Calculated properties

DFT-r2SCAN predicts that As1 S15 Zn16 [I-43m] has a calculated Eg of 0.00 eV.

DFT-HSE06 predicts that Ag1 Cl1 O2 Sr2 [R-3m] has a calculated Eg of 4.26 eV.

DFT-HSE06 gives Al1 Ba1 H1 Si1 [P3m1] a calculated Eg of 1.19 eV.

DFT-HSE06 predicts that Ga1 H1 Si1 Sr1 [P3m1] has a calculated Eg of 0.92 eV.

GW (G0W0@r2SCAN) gives BaTa2O6 [P-31m] a calculated Eg of 6.63 eV. In experiments on BaTa2O6 (orthorhombic), the band gap is 4.1 eV.

DFT-HSE06 gives Ca15 Co1 S16 [I4/mmm] a calculated Eg of 2.84 eV.

DFT-HSE06 gives Mg26NiO27 [Fm-3m] a calculated Eg of 5.63 eV.

DFT-HSE06 predicts that Zn16TeS15 [I-43m] has a calculated Eg of 3.07 eV.